crystal  symmetry  system  theory  remark  only thermodynamically stable charge state [e]
C40 MoSi2  -  platinum interstitial (Pt_i)  r²SCAN with HSE06 band edges  a lower state may be missing; this method missed its lab check  0.00
Ga3AlP4  P-43m  In on Al's site, an ordered alloy  r²SCAN with HSE06 band edges  -  0.00
InAl3As4  P-43m  Ga on In's site, an ordered alloy  DD-RSH-CAM  -  0.00
orthorhombic Sb2Se3  -  sodium interstitial (Na_i)  DD-RSH-CAM  the carriers may be the host's own; a lower state may be missing; a further charge may be stable; this method missed its lab check  1
rock-salt PbSe  Fm-3m  substitutional tin impurity at the lead site (Sn_Pb)  r²SCAN+rVV10 with HSE06 band edges  this method missed its lab check  0.00
1T-HfS2  -  substitutional selenium impurity at the sulfur site (Se_S)  HSE06  -  0.00
zinc-blende AlSb  -  palladium interstitial (Pd_i)  r²SCAN+rVV10 with HSE06 band edges  a lower state may be missing; a further charge may be stable  0.00
tetragonal PbTiO3  -  platinum interstitial (Pt_i)  r²SCAN with HSE06 band edges  a lower state may be missing; a further charge may be stable  2
wurtzite InN  P63mc  argon interstitial (Ar_i)  HSE06  a lower state may be missing; this method missed its lab check  0.00
zinc-blende InSb  F-43m  Er on In's site  HSE06  this method missed its lab check  0.00
ordered Sc0.125Al0.875N  Cm  substitutional gadolinium impurity at the aluminum site (Gd_Al), an ordered alloy, on the 2a site with 4 N neighbours at a mean 1.91 Å  r²SCAN with HSE06 band edges  -  0.00
ordered GeSe0.25S0.75  P-1  substitutional magnesium impurity at the germanium site (Mg_Ge), an ordered alloy, on the 2i site with 3 S neighbours at a mean 2.44 Å  DD-RSH-CAM  -  0.00